Simulation summary

According to AM05, a neutral Zr_Ta center (site 1 of 2) in zirconium tantalum niobium nitride (ZrTa₂Nb₃N₆) (Cm, monoclinic) (36-atom cell, from the pure elements) (remark: doubtful: it includes the strain energy of another functional's geometry) has an E_form of -1.1 eV.
At the r2SCAN level, a neutral Sc vacancy (site 3 of 4) in Sc7Cl10 (C2/m) (51-atom cell, Cl-rich) shows an E_form of -3.2 eV.
At the MACE-MPA-0 (machine-learned potential) level, a neutral V_Zr center (site 2 of 2) in zirconium chromium nitride (Zr₄CrN₅) (Immm, orthorhombic) (30-atom cell, from the pure elements) shows an E_form of 3.2 eV.
At the PBEsol level, a neutral V_Pt center in thorium platinum silicide (ThPt₂Si₂) (Immm, orthorhombic) (under -1.2% of biaxial strain in the (100) plane, 25-atom cell, from the pure elements) shows an E_form of 1.5 eV.
At the PBEsol level, a neutral V_Al center (site 2 of 2) in yttrium scandium aluminum nitride (YScAl₄N₆) (Cm, monoclinic) (36-atom cell, from the pure elements) shows an E_form of 9.2 eV.
According to r2SCAN, a neutral Cuᵢ center in lautite (CuAsS) (24-atom cell, from the pure elements) has an E_form of 1.8 eV.
According to PBEsol, a neutral Vac_C center in V₃CN₂ (P3̄m1, trigonal) (24-atom cell, from the pure elements) (remark: doubtful: it includes the strain energy of another functional's geometry) has an E_form of 0.1 eV.
At the PBEsol level, a neutral V_Cr center in L21 CrFe₂Al (32-atom cell, from the pure elements) shows an E_form of 1.9 eV.
According to r2SCAN, a neutral V_C center (next to 5 Nb and 1 Ti) in titanium tantalum niobium carbide (TiTaNb₂C₄) (P4mm, tetragonal) (32-atom cell, from the pure elements) has an E_form of 0.7 eV.
At the PBE+D3(BJ) level, a neutral Hᵢ center in layered α-LiAlO₂ (28-atom cell, from the pure elements) (remark: doubtful: it includes the strain energy of another functional's geometry) shows an E_form of 3.7 eV.
According to PET-OMAD-S (machine-learned potential), a neutral V_Si center (next to 1 Mo, 3 Nb, 9 Si and 1 Ti) in titanium niobium molybdenum silicide (TiNb₂MoSi₈) (C222, orthorhombic) (24-atom cell, from the pure elements) has an E_form of 1.9 eV.
At the r2SCAN level, a neutral P-on-As antisite in CaFe2PAs (I4mm) (25-atom cell, from the pure elements) (remark: doubtful: it includes the strain energy of another functional's geometry) shows an E_form of -0.9 eV.
According to SevenNet-0 (machine-learned potential), a neutral Zn interstitial in wurtzite ZnSe (P63mc) (36-atom cell, Se-rich) has an E_form of 2.9 eV.
According to PBEsol, a neutral V_N center (site 1 of 8) in ordered Ga₀.₁₂₅Al₀.₈₇₅N (Pm, monoclinic) (32-atom cell, from the pure elements) has an E_form of 6.0 eV.
According to PBE, a neutral As_Sb center in ordered InAs₀.₅Sb₀.₅ (R3̄m, rhombohedral) (28-atom cell, from the pure elements) has an E_form of 0.0 eV.
At the PET-OMAD-S (machine-learned potential) level, a neutral V_Hf center in ordered Hf₀.₅Ti₀.₅N (Pmmn, orthorhombic) (32-atom cell, from the pure elements) shows an E_form of 3.0 eV.
At the MACE-MPA-0 (machine-learned potential) level, a neutral Ta interstitial in Ta3NbN4O4 (Cm) (36-atom cell, from the pure elements) shows an E_form of 0.4 eV.
At the SevenNet-0 (machine-learned potential) level, a neutral V_Ge center (site 2 of 2) in HfZrGe₂O₈ (I4̄, tetragonal) (24-atom cell, from the pure elements) shows an E_form of 10.9 eV.
According to PBEsol+D3(BJ), a neutral V_O center (next to 2 Ge and 1 Si) in ordered Ge₀.₅Si₀.₅O₂ (Cmmm, orthorhombic) (under -1.5% of biaxial strain in the (001) plane ({001} on the underlying tetragonal axes), 24-atom cell, from the pure elements) (remark: doubtful: it includes the strain energy of another functional's geometry) has an E_form of 4.9 eV.
At the LDA level, a neutral Biᵢ center in Al₅Sb₄Bi (I4̄m2, tetragonal) (50-atom cell, from the pure elements) (remark: doubtful: it includes the strain energy of another functional's geometry) shows an E_form of 2.5 eV.
At the PBE level, a neutral Hᵢ center in barium carbide (Ba₃C) (P3̄1m, trigonal) (24-atom cell, Ba-rich) shows an E_form of -0.8 eV.
According to PBEsol, a neutral V_O center in 2H-AgCoO₂ (32-atom cell, from the pure elements) has an E_form of 3.0 eV.
According to MACE-MPA-0 (machine-learned potential), a neutral Al-on-In antisite in Al3InN4 (Pm-3m) (32-atom cell, from the pure elements) has an E_form of -4.8 eV.
According to r2SCAN, a neutral V_Te center (site 2 of 3) in a sheet of ordered Bi₂Se₀.₅Te₂.₅ (20-atom cell, from the pure elements) (remark: doubtful: it includes the strain energy of another functional's geometry) has an E_form of 1.5 eV.
At the PET-OMat-S (machine-learned potential) level, a neutral V_Ni center (site 2 of 3) in cobalt nickel silicide (CoNi₃Si₄) (Pm, monoclinic) (32-atom cell, from the pure elements) shows an E_form of 1.9 eV.
At the PET-OMAD-S (machine-learned potential) level, a neutral Cu interstitial in TaMoSe4 (P-6m2) (24-atom cell, from the pure elements) (remark: doubtful: it includes the strain energy of another functional's geometry) shows an E_form of 0.5 eV.
According to MACE-MPA-0 (machine-learned potential), a neutral Si-on-Hf antisite in Hf3Si3N8 (R3) (28-atom cell, from the pure elements) has an E_form of 2.2 eV.
At the PBE level, a neutral Fᵢ center in Si₃CGe₂ (P3m1, trigonal) (24-atom cell, from the pure elements) (remark: doubtful: it includes the strain energy of another functional's geometry) shows an E_form of -2.4 eV.
At the PBEsol level, a neutral V_Zr center in zirconium titanium nitride (ZrTi₂N₃) (P3̄m1, trigonal) (24-atom cell, from the pure elements) (remark: doubtful: it includes the strain energy of another functional's geometry) shows an E_form of 3.4 eV.
According to SevenNet-0 (machine-learned potential), a neutral V_Tl center in TlInS₂-II (R3̄m, rhombohedral) (28-atom cell, from the pure elements) has an E_form of 0.7 eV.
At the r2SCAN+rVV10 level, a neutral Ba vacancy in Ba2CoWO6 (Fm-3m) (30-atom cell, from the pure elements) (remark: doubtful: it includes the strain energy of another functional's geometry) shows an E_form of 7.2 eV.
At the PBE level, a neutral Si-on-Ir antisite in IrCo3Si4 (R3) (32-atom cell, from the pure elements) shows an E_form of 3.5 eV.